crystal	space group	theory	birefringence n∥ − n⊥ relative to the optic axis
Be7MgC4	P-43m	PBEsol	0.000